DFT results

Q: What does r2SCAN give for monoclinic Cd₃Sn₂Se₃TeS [Cm, monoclinic]?
A: The formation energy is -0.50 eV per atom.